Calculated properties

Q: What does HSE give for a Si vacancy with N in place of C beside it near the interface of SiO2 on the polar faces of 4H-SiC (3.2 Å into the 4H-SiC from interface 1, the Si face, (0001), of 4H-SiC against SiO2) (remark: one site in one model; this method missed its lab check)?
A: The C-13 A_iso for the atom with the most unpaired spin in the -2 charge state is 116.5 MHz.